Computed values

According to harmonic transition-state theory on optB88-vdW//rev-vdW-DF2, the reaction Rh(hfac)* → Rh* + hfac* on Rh(111) (hfac: hexafluoroacetylacetonate) (remark: the same calculation in rev-vdW-DF2 missed its lab check on barriers) has a log10 of the forward rate constant in s⁻¹ (200 °C) of 7.7, a log10 of the forward rate constant in s⁻¹ (300 °C) of 8.5, a log10 of the forward rate constant in s⁻¹ (400 °C) of 9.0 and a log10 of the backward rate constant in s⁻¹ (300 °C, per site at unit coverages) of 10.2.